Calculations on a surface Ge atom (bonded to 3 Ge, and to Si of the adsorbate; 1.6 Å below the adsorbate-free surface's top heavy atom) beside reacted Si2H6 (split into H3OSi (with OH from the slab, on Ge) and H4Si (with no bond to the surface)) on Ge(100)-(2×1), with one OH and one H on each dimer, and every OH on the same side of the row (coverage 0.78 per nm²) with r²SCAN ΔSCF on r²SCAN+rVV10 geometries (remark: its lab check passed, but had no case like this; a 3p hole stands in for the 3d one; other products may be lower) yield a BE(Ge 3d5/2) relative to E_vac of the surface prior to adsorption (single-line experimental calibration) of 33.79 eV, a Ge 3d5/2 relative binding energy (substrate line set to zero) of -0.06 eV, a Ge 3d5/2 CLS in the initial-state approximation, relative to the substrate peak of -0.16 eV and a final-state (screening) contribution to the Ge 3d5/2 binding energy shift from the substrate line of 0.10 eV.